Simulation summary

orthorhombic ZrGeSi (No. 63), (041) slab | DFT (PBEsol) | specific surface energy 1.6 J/m2
Y₂Bi₁₂SnRuO₂₄ (R3̄, No. 148) | r2SCAN meta-GGA | ΔH$_f$ -1.6 eV/atom
monoclinic La$_{48}$Ni$_{15}$N (No. 8) | r2SCAN meta-GGA | ΔH$_f$ -0.2 eV/atom
tetragonal Li$_3$In$_3$SiTe$_4$Se$_4$ (No. 81) | r²SCAN+rVV10 | compression modulus 27 GPa
tetragonal SrCa$_4$Ni$_5$B$_5$N$_5$ (No. 85) | r²SCAN+rVV10 | G 78 GPa | Young modulus 196 GPa
tetragonal La$_{23}$CmCu$_{24}$Bi$_{32}$ (No. 82) | r²SCAN+rVV10 | G 47 GPa | Young modulus 116 GPa
orthorhombic MgBePtO$_4$ (No. 62) | TASK | calculated difference between the minimum direct gap and the fundamental gap with the TASK functional 0.05 eV
rhombohedral SrCaTeSe (No. 160), (11$\bar{2}$0) slab | r²SCAN+rVV10 | specific surface energy 0.8 J/m2